Calculated properties

According to r²SCAN, Mg$_{3}$S$_{2}$Se (Imm2) has an energy relative to the Cc order of 0.215 meV/atom.